Computed values

| Crystal | Symmetry | System | Functional | Remark | Result |
|---|---|---|---|---|---|
| GaSb | F-43m | 30° Shockley partial, Burgers vector 1/6⟨112⟩, line along ⟨110⟩, glide plane (111), core structure: Ga core: glide set, with its core atoms paired along the line; Sb core: glide set, unreconstructed, dipole array with cores 21 Å apart | dielectric-dependent r2SCAN hybrid on r2SCAN geometries | the same calculation in r2SCAN missed its lab check; the cell has little or no gap, so it may not be converged; an electronic state is unsure; the structures' cores lie at unlike spacings | core energy relative to the lowest-energy core structure in r2SCAN, average of the Ga and Sb cores 0.049 eV/Å |
| SiC | F-43m, #216 | 90-degree Shockley partial, Burgers vector 1/6⟨112⟩, line along ⟨110⟩, glide plane (111), core structure: glide set, with the single-period reconstruction, dipole array with cores 15 Å apart | HSE06 on r2SCAN geometries | the same calculation in r2SCAN missed its lab check | core energy relative to the lowest-energy core structure in r2SCAN, average of the C and Si cores 0.083 eV/Å |